{"compound": "β-BeO", "system": "temperature: 300, bands: hse06, carriers: holes, doping: 19", "method": "r²SCAN's bands fitted to HSE06's (with spin-orbit coupling)", "band gap used in the calculation (HSE06 with spin-orbit coupling) [eV]": 9.13}
{"compound": "cubic NaScS2", "space_group": "No. 227", "system": "temperature: 300, bands: hse06, carriers: holes, doping: 19", "method": "r²SCAN's bands fitted to HSE06's (with spin-orbit coupling)", "band gap used in the calculation (HSE06 with spin-orbit coupling) [eV]": 2.55}
{"compound": "hexagonal YSeF", "space_group": "No. 187", "system": "temperature: 300, bands: hse06, carriers: holes, doping: 19", "method": "r²SCAN's bands fitted to HSE06's (with spin-orbit coupling)", "band gap used in the calculation (HSE06 with spin-orbit coupling) [eV]": 2.16}
{"compound": "defect chalcopyrite ZnGa2Se4", "space_group": "I-4", "system": "temperature: 300, bands: hse06, carriers: holes, doping: 19", "method": "r²SCAN's bands fitted to HSE06's (with spin-orbit coupling)", "band gap used in the calculation (HSE06 with spin-orbit coupling) [eV]": 2.38}
{"compound": "defect chalcopyrite ZnIn2Te4", "system": "temperature: 300, bands: hse06, carriers: electrons, doping: 19", "method": "r²SCAN's bands fitted to HSE06's (with spin-orbit coupling)", "band gap used in the calculation (HSE06 with spin-orbit coupling) [eV]": 1.45}
{"compound": "trigonal Cs3Bi2Br9", "space_group": "No. 164", "system": "temperature: 300, bands: hse06, carriers: holes, doping: 19", "method": "r²SCAN's bands fitted to HSE06's (with spin-orbit coupling)", "band gap used in the calculation (HSE06 with spin-orbit coupling) [eV]": 2.23}
{"compound": "tetragonal PbSn11N16", "space_group": "No. 115", "system": "temperature: 300, bands: hse06, carriers: electrons, doping: 19", "method": "r²SCAN's bands fitted to HSE06's (with spin-orbit coupling)", "band gap used in the calculation (HSE06 with spin-orbit coupling) [eV]": 1.39}
{"compound": "hexagonal SrAgP", "space_group": "No. 194", "method": "r²SCAN's bands fitted to HSE06's (with spin-orbit coupling)", "band gap used in the calculation (HSE06 with spin-orbit coupling) [eV]": 0.90}
{"compound": "rhombohedral LuCuCd2Se4", "space_group": "No. 160", "method": "r²SCAN's bands fitted to HSE06's (with spin-orbit coupling)", "band gap used in the calculation (HSE06 with spin-orbit coupling) [eV]": 1.50}
{"compound": "LiSrN", "space_group": "P42/mmc", "system": "temperature: 300, bands: hse06, carriers: holes, doping: 19", "method": "r²SCAN's bands fitted to HSE06's (with spin-orbit coupling)", "band gap used in the calculation (HSE06 with spin-orbit coupling) [eV]": 1.15}
{"compound": "rhombohedral NaAlS2", "space_group": "No. 166", "system": "temperature: 300, bands: hse06, carriers: holes, doping: 19", "method": "r²SCAN's bands fitted to HSE06's (with spin-orbit coupling)", "band gap used in the calculation (HSE06 with spin-orbit coupling) [eV]": 3.55}
{"compound": "LiH", "space_group": "P63/mmc", "system": "temperature: 600, bands: hse06, carriers: holes, doping: 20", "method": "r²SCAN's bands fitted to HSE06's (with spin-orbit coupling)", "band gap used in the calculation (HSE06 with spin-orbit coupling) [eV]": 4.63}
{"compound": "rhombohedral CaHgO2", "space_group": "No. 166", "system": "temperature: 300, bands: hse06, carriers: holes, doping: 19", "method": "r²SCAN's bands fitted to HSE06's (with spin-orbit coupling)", "band gap used in the calculation (HSE06 with spin-orbit coupling) [eV]": 3.79}
{"compound": "orthorhombic Bi2Se3", "space_group": "No. 62", "system": "temperature: 300, bands: hse06, carriers: electrons, doping: 19", "method": "r²SCAN's bands fitted to HSE06's (with spin-orbit coupling)", "band gap used in the calculation (HSE06 with spin-orbit coupling) [eV]": 1.00}
{"compound": "orthorhombic MgZnO2", "space_group": "No. 26", "system": "temperature: 300, bands: hse06, carriers: holes, doping: 19", "method": "r²SCAN's bands fitted to HSE06's (with spin-orbit coupling)", "band gap used in the calculation (HSE06 with spin-orbit coupling) [eV]": 3.84}
{"compound": "tetragonal Mg2GeO4", "space_group": "No. 91", "system": "temperature: 300, bands: hse06, carriers: electrons, doping: 19", "method": "r²SCAN's bands fitted to HSE06's (with spin-orbit coupling)", "band gap used in the calculation (HSE06 with spin-orbit coupling) [eV]": 5.70}
{"compound": "tetragonal Cu2PdWTe4", "space_group": "No. 111", "system": "temperature: 300, bands: hse06, carriers: electrons, doping: 19", "method": "r²SCAN's bands fitted to HSE06's (with spin-orbit coupling)", "band gap used in the calculation (HSE06 with spin-orbit coupling) [eV]": 0.80}
{"compound": "MoSeS", "space_group": "P63mc", "system": "temperature: 300, bands: hse06, carriers: holes, doping: 19", "method": "r²SCAN's bands fitted to HSE06's (with spin-orbit coupling)", "band gap used in the calculation (HSE06 with spin-orbit coupling) [eV]": 1.09}
{"compound": "spinel Hf3N4", "system": "temperature: 300, bands: hse06, carriers: electrons, doping: 19", "method": "r²SCAN's bands fitted to HSE06's (with spin-orbit coupling)", "band gap used in the calculation (HSE06 with spin-orbit coupling) [eV]": 1.94}
{"compound": "triclinic K2PbO2", "space_group": "No. 2", "method": "r²SCAN's bands fitted to HSE06's (with spin-orbit coupling)", "band gap used in the calculation (HSE06 with spin-orbit coupling) [eV]": 2.72}
{"compound": "trigonal ZrSe2", "space_group": "No. 164", "method": "r²SCAN's bands fitted to HSE06's (with spin-orbit coupling)", "band gap used in the calculation (HSE06 with spin-orbit coupling) [eV]": 0.43}
{"compound": "PX-phase PbTiO3", "system": "temperature: 300, bands: hse06, carriers: holes, doping: 19", "method": "r²SCAN's bands fitted to HSE06's (with spin-orbit coupling)", "band gap used in the calculation (HSE06 with spin-orbit coupling) [eV]": 3.55}
{"compound": "hexagonal Bi2S3", "space_group": "No. 186", "system": "temperature: 300, bands: hse06, carriers: electrons, doping: 19", "method": "r²SCAN's bands fitted to HSE06's (with spin-orbit coupling)", "band gap used in the calculation (HSE06 with spin-orbit coupling) [eV]": 0.71}
{"compound": "orthorhombic Cs2Ni3S4", "space_group": "No. 69", "system": "temperature: 600, bands: hse06, carriers: electrons, doping: 21", "method": "r²SCAN's bands fitted to HSE06's (with spin-orbit coupling)", "band gap used in the calculation (HSE06 with spin-orbit coupling) [eV]": 2.41}